{"compound": "ZnO", "system": "(Ag_Zn–Vac_O) defect complex, charge 0, spin 1/2, about Cs symmetry, nucleus: O with 4 Zn at 1.93 to 1.99 Å, 3.13 Å from the atom with the most spin", "method": "HSE06", "remark": "this charge is never the stable one", "¹⁷O A-tensor eigenvalue of smallest magnitude [MHz]": -10.1, "¹⁷O HFC principal value Aii (second largest in magnitude) [MHz]": -10.1, "largest-magnitude principal value of the ¹⁷O hyperfine tensor [MHz]": -27.0, "core contribution to the ¹⁷O Fermi contact term [MHz]": 4.58}
{"compound": "ferroelectric orthorhombic HfO2", "system": "Lu_Hf, charge +1, spin 1, about C1 symmetry, nucleus: O with 2 Hf at 2.02 to 2.13 Å and 1 Lu at 2.39 Å, 2.96 Å from the atom with the most spin", "method": "HSE06", "remark": "a lower, rearranged state exists; the electron may be partly the host's own", "¹⁷O A-tensor eigenvalue of smallest magnitude [MHz]": 9.72, "¹⁷O HFC principal value Aii (second largest in magnitude) [MHz]": 11.3, "largest-magnitude principal value of the ¹⁷O hyperfine tensor [MHz]": -84.4, "core contribution to the ¹⁷O Fermi contact term [MHz]": 27.5}